We ran AM05 on a neutral As vacancy (site 2 of 3) in Al8P2As3Sb3 [Cm] (32-atom cell) (remark: doubtful) and found that its net spin magnetic moment per cell is 0.112 μB and its maximum spin magnetic moment on a single atom is 0.013 μB. When a 2D sheet of rhombohedral zirconium titanium telluride (ZrTi3Te8) [R-3m] (1 layer thick) is calculated with HSE06+D3(BJ) (remark: doubtful: it includes the strain energy of another functional's geometry), the enthalpy of formation is -0.65 eV/atom. When the Hf_{Fe} (q = 0) defect in cubic Hf2FeCu intermetallic [Fm-3m] (32-atom supercell) is calculated with r2SCAN meta-GGA, the avg. 1NN radial relaxation around the defect (+ outward, − inward) is 0.118 Å and the maximum atomic displacement in the host lattice is 0.118 Å. When the (11-20) surface plane of rhombohedral cadmium zinc sulfide (CdZn2S3) [R3m] (5.8 Å thick layer) is calculated with DFT (PBEsol), the ionization potential (IP) is 6.10 eV. We ran GAM on monoclinic mercury indium lead chloride (HgIn2PbCl4) [C2/m] and found that its electron effective mass is 0.46 m0. When a neutral Zr vacancy (site 1 of 2) in Zr4Ti3N7 [P-1] (28-atom cell, from the pure elements) is calculated with r2SCAN meta-GGA, the formation enthalpy is 2.72 eV. We ran DFT (PBEsol) on tetragonal AgSb3Te4 [I4/mmm] and found that its enthalpy of formation is -0.03 eV/atom. When a 2D sheet of monoclinic magnesium gold fluoride (MgAu2F8) [C2/m] (1 layer thick) is calculated with r²SCAN+D3(BJ), the enthalpy of formation is -1.83 eV/atom. When the Hf_{Pt} (q = 0) defect in orthorhombic hafnium platinum germanide (HfPtGe) [Pnma] (24-atom simulation cell, with respect to the elemental phases) is calculated with DFT (PBEsol), the formation enthalpy is 1.82 eV. We ran MS2 on the Ga_{In} defect in chalcopyrite AIS [I-42d] (substituted fraction x = 1/10) (remark: doubtful: it includes the strain energy of another functional's geometry) and found that its substitution energy is -0.32 eV. We ran HSE06 hybrid DFT on tetragonal strontium tantalum oxide (Sr2TaO4) [I4/mmm] and found that its calculated band gap Eg is 0.00 eV. When rhombohedral WSiC2 [R3m] is calculated with PET-OMat-S (machine-learned potential), the bulk modulus K is 216 GPa. We ran HSE06 hybrid DFT on the Sn_{Cr} defect in Z phase (NbCrN) (substituted fraction x = 1/8) and found that its mean density of states in a window of roughly ±0.4 eV centred on EF is 0.270 states/eV per atom. When rhombohedral copper antimonide (Cu2Sb3) [R-3c] is calculated with DFT-LDA, the mean density of states in a window of roughly ±0.2 eV centred on EF is 0.348 states/eV per atom. We ran AM05 on TiHfZr7 [P-6m2] and found that its enthalpy of formation is 0.01 eV/atom. When orthorhombic Ni3Pd3AgBi intermetallic [Amm2] is calculated with HSE06 hybrid DFT, the calculated band gap Eg is 0.00 eV. When orthorhombic Fe5AgPt3Ni intermetallic [Pmm2] is calculated with DFT (PBEsol), the V/N is 13.1 A^3/atom. When the (11-20) surface plane of trigonal RaSb2O6 [P-31m] (8.0 Å thick layer) is calculated with r²SCAN+D4, the ionization potential (IP) is 7.12 eV. When the Ni_{Pd} defect in tetragonal calcium palladium platinum germanide (CaPdPtGe2) [I-4m2] (substituted fraction x = 1/5) is calculated with DFT (PBEsol), the substitution energy is 0.40 eV. We ran rev-vdW-DF2 on monoclinic In2Al2SSe3 [Pm] and found that its directional harmonic mean hole mass ⟨1/mh*⟩⁻¹ is 0.316 m0, its Hill-averaged shear modulus GH is 16.19 GPa, its VRH-averaged elastic modulus E is 40.59 GPa, its frequency of the highest optical mode at Γ in the computed cell is 376.5 cm-1 and its Hill-averaged Poisson ratio is 0.253. When RhCu4Al5 [P4/m] is calculated with PET-MAD-S 1.6 (machine-learned potential), the lowest zone-center optical phonon frequency (negative if imaginary) is 99.01 cm-1. When Ag substituting for Cu in Cu2CdGeSe2Te2 [Fmm2] (12.5% Ag) is calculated with DFT (PBEsol), the mean density of states in a window of roughly ±0.4 eV centred on EF is 0.150 states/eV per atom. When the V_{As} (q = 0) defect (next to 3 Al and 1 Ga) in trigonal Ga3Al3N4As2 [P3m1] (36-atom supercell) is calculated with r2SCAN meta-GGA, the mean density of states in a window of roughly ±0.4 eV centred on EF is 0.099 states/eV per atom. We ran vdW-DF2 on Ag2Te2S [C2/m] (remark: doubtful: it includes the strain energy of another functional's geometry) and found that its enthalpy of formation is 0.08 eV/atom.